[r2SCAN] Pt₁₅TcS₁₆ (C2/m, No. 12): volumetric mass density = 10.61 g/cc, energy above the lowest-energy combination of other phases = 101 meV atom⁻¹, cohesive energy per atom = 4.79 eV/atom
[r2SCAN] La₃IrIn₄ (I4/mcm, No. 140): volumetric mass density = 7.92 g/cc, energy above the lowest-energy combination of other phases = 167 meV atom⁻¹, cohesive energy per atom = 4.13 eV/atom, electronic DOS g(EF) = 0.87 per eV per atom
[r2SCAN] Zr₄Mo₃C₂N₂ (I4/mmm, No. 139): volumetric mass density = 7.85 g/cc, energy above the lowest-energy combination of other phases = 58 meV atom⁻¹, cohesive energy per atom = 6.92 eV/atom, electronic DOS g(EF) = 0.31 per eV per atom
[r2SCAN+rVV10] Sn (P4₃2₁2, No. 96): volumetric mass density = 6.51 g/cc, energy above the lowest-energy combination of other phases = 60 meV atom⁻¹, cohesive energy per atom = 3.41 eV/atom [experiment: Sn (phase not stated): cohesive energy = 301 kJ/mol (atomization enthalpy at 0 K); Sn (white (β), I41/amd): density = 7.28 g/cm³ (298 K)]
[r2SCAN] Zr₂ON₂ (Pbca, No. 61): volumetric mass density = 5.76 g/cc, cohesive energy per atom = 7.17 eV/atom
[PBEsol] La6AsS5 (C2/m): volumetric mass density = 5.88 g/cc, energy above the lowest-energy combination of other phases = 1 meV atom⁻¹, electronic DOS g(EF) = 0.50 per eV per atom
[r2SCAN] FeGe (P6₃/mmc, No. 194): volumetric mass density = 7.35 g/cc, cohesive energy per atom = 4.28 eV/atom, electronic DOS g(EF) = 0.314 per eV per atom
[r2SCAN] Ti₂VPbSnC₂ (P3m1, No. 156): volumetric mass density = 7.59 g/cc, cohesive energy per atom = 5.56 eV/atom, electronic DOS g(EF) = 0.504 per eV per atom
[r2SCAN] Ti₂RuBe (P4/mmm, No. 123): volumetric mass density = 6.28 g/cc, energy above the lowest-energy combination of other phases = 53 meV atom⁻¹, cohesive energy per atom = 5.35 eV/atom, electronic DOS g(EF) = 0.33 per eV per atom
[r2SCAN+rVV10] LaY2O3(OH)Se (R-3m): volumetric mass density = 5.44 g/cc, energy above the lowest-energy combination of other phases = 49 meV atom⁻¹, cohesive energy per atom = 6.41 eV/atom
[r2SCAN+rVV10] Li6Ca2Rh6As7 (P-6): volumetric mass density = 6.35 g/cc, energy above the lowest-energy combination of other phases = 82 meV atom⁻¹, cohesive energy per atom = 4.11 eV/atom, electronic DOS g(EF) = 0.52 per eV per atom
[r2SCAN] SiC (P3m1, No. 156): volumetric mass density = 3.18 g/cc, cohesive energy per atom = 6.34 eV/atom [experiment: SiC (phase not stated): density = 3.21 g/cm³ (platelets); SiC (β (cubic), F-43m): cohesive energy = 6.34 eV per atom]
[r2SCAN] Cu3Au-type PtCu₃: volumetric mass density = 12.81 g/cc, energy above the lowest-energy combination of other phases = -21 meV atom⁻¹, cohesive energy per atom = 4.50 eV/atom, electronic DOS g(EF) = 0.39 per eV per atom
[r2SCAN] CoMn₂V₃O₈ (R3̄m, No. 166): volumetric mass density = 4.96 g/cc, energy above the lowest-energy combination of other phases = 33 meV atom⁻¹, cohesive energy per atom = 5.68 eV/atom
[r2SCAN+U] PbVO₄ (I4₁/a, No. 88): volumetric mass density = 7.13 g/cc, energy above the lowest-energy combination of other phases = 75 meV atom⁻¹, electronic DOS g(EF) = 0.19 per eV per atom
[r2SCAN] LiSr₃AlSb₂Se₂ (P2/m, No. 10): volumetric mass density = 4.40 g/cc, energy above the lowest-energy combination of other phases = 8 meV atom⁻¹, cohesive energy per atom = 3.80 eV/atom